First-principles data

compound & symmetry & system & functional & result & observed \\
\hline
Fe-Al compound Fe$_{8}$Al$_{3}$ & R$\bar{3}$m, no. 166 & - & r²SCAN+rVV10 & volumetric mass density 6.62 g/cm^3; energy above the lowest-energy combination of other phases 25 meV per atom; atomisation energy per atom 4.77 eV/atom; density of states at the Fermi energy 0.71 per eV per atom & - \\
barium aluminum antimonide Ba$_{3}$AlSb$_{3}$ & Cmce, no. 64 & - & r2SCAN meta-GGA & volumetric mass density 4.87 g/cm^3; energy above the lowest-energy combination of other phases -38 meV per atom; atomisation energy per atom 3.61 eV/atom & density = 4.998 g/cm³ (orthorhombic, X-ray density) \\
CaLaFeTiO$_{6}$ & Pc, no. 7 & - & r2SCAN meta-GGA & volumetric mass density 5.37 g/cm^3; energy above the lowest-energy combination of other phases 17 meV per atom; atomisation energy per atom 6.34 eV/atom & - \\
Sr3PrMg8(PO4)8 & P3 & - & PBE0 & volumetric mass density 3.12 g/cm^3; energy above the lowest-energy combination of other phases 56 meV per atom & - \\
Ni$_{12}$SiAs$_{3}$ & P4/mmm, no. 123 & - & r2SCAN meta-GGA & volumetric mass density 9.03 g/cm^3; energy above the lowest-energy combination of other phases 58 meV per atom; atomisation energy per atom 4.51 eV/atom; density of states at the Fermi energy 0.74 per eV per atom & - \\
Sr3Pt & Pnma & no spin & r2SCAN meta-GGA & volumetric mass density 5.01 g/cm^3; atomisation energy per atom 3.30 eV/atom; density of states at the Fermi energy 0.569 per eV per atom & - \\
Zr$_{6}$Sb$_{2}$N & C2/m, no. 12 & - & r2SCAN meta-GGA & volumetric mass density 7.29 g/cm^3; energy above the lowest-energy combination of other phases 43 meV per atom; atomisation energy per atom 5.80 eV/atom; density of states at the Fermi energy 0.53 per eV per atom & - \\
Ca$_{3}$Al$_{2}$Si$_{3}$O$_{12}$ & Ia$\bar{3}$d, no. 230 & - & r2SCAN meta-GGA & volumetric mass density 3.60 g/cm^3; energy above the lowest-energy combination of other phases -28 meV per atom; atomisation energy per atom 6.39 eV/atom & density = 3.595 g/cm³ (garnet (grossular)) \\